compound  space group  system  method  remark  result
1T-TiS$_{2}$  P-3m1  Pb$_{Ti}$ center, 1/9 substitution  rVV10  -  density of states within about 0.4 eV of the Fermi level 0.277 states/eV per atom
monoclinic ordered W$_{0.2}$Mo$_{0.8}$SSe  Cm  2D form, 2 monolayers  EV93  doubtful  ionization potential 5.04 eV